With GGA-PBEsol, we obtain for Zr2Se (P63/mmc) a formation energy of -0.9 eV/atom. With OFR2, we obtain for VPt (No. 221) a formation energy of -0.3 eV/atom. With RPA@r²SCAN, we obtain for RbBiSeTe (No. 160) a formation energy of -0.8 eV/atom. With MACE-MPA-0 (machine-learned potential), we obtain for AgAlSO₅ (No. 15) a formation energy of -1.7 eV/atom. Calculations on Cd₂MgS₃ (No. 44) with PET-OMAD-S (machine-learned potential) yield a formation energy of -0.9 eV/atom. With GGA-PBEsol, we obtain for Fr2AsCl5 (I4mm) a formation energy of -1.4 eV/atom. With HSE, we obtain for Sc4PTe4 (C2/m) a formation energy of -1.5 eV/atom. Calculations on Ti3ReAu2 (P4/mmm) with DFT-LDA (remark: doubtful) yield a formation energy of -0.5 eV/atom. With rVV10, we obtain for Rb2ZrCl6 (R-3) a formation energy of -2.2 eV/atom. Calculations on BaCuSb (No. 187) with vdW-DF2 yield a formation energy of -0.8 eV/atom. With DFT-LDA, we obtain for CaLaPb₆ (No. 225) a formation energy of -0.5 eV/atom. Calculations on Pt₂AgCu₃ (No. 123) with GGA-PBEsol yield a formation energy of -0.1 eV/atom. With optB86b-vdW, we obtain for Hf₂TiN₂ (No. 166) a formation energy of -1.6 eV/atom. With MS-B86bl, we obtain for Sr₂FeO₂F₂ (No. 139) (remark: doubtful: it includes the strain energy of another functional's geometry) a formation energy of -2.7 eV/atom. With HSE, we obtain for LuPdAs (No. 62) (remark: doubtful: it includes the strain energy of another functional's geometry) a formation energy of -1.4 eV/atom. With WC, we obtain for BaCa₂Zn₃O₃S₃ (No. 146) (remark: doubtful: it includes the strain energy of another functional's geometry) a formation energy of -1.9 eV/atom. Calculations on CaMgAgAlS₄ (No. 82) with r²SCAN+D3(BJ) yield a formation energy of -1.5 eV/atom. With AM05, we obtain for La₂BCl (No. 166) a formation energy of -0.8 eV/atom. Calculations on Na₄AuIBrCl (No. 10) with SevenNet-l3i5 (machine-learned potential) yield a formation energy of -1.2 eV/atom. Calculations on Ti2InB2 (Cmmm) with GGA-PBEsol yield a formation energy of -0.7 eV/atom. With r²SCAN, we obtain for Ba6ZrS8 (Fm-3m) a formation energy of -2.3 eV/atom. Calculations on AuAlS2 (P2/c) with r²SCAN+rVV10 yield a formation energy of -0.9 eV/atom. With PET-MAD-S 1.6 (machine-learned potential), we obtain for VAu₃ (No. 123) (remark: not the ground state) a formation energy of 0.0 eV/atom. Calculations on Ca₆Se₃O₂ (No. 12) with MACE-MPA-0 (machine-learned potential) yield a formation energy of -2.0 eV/atom.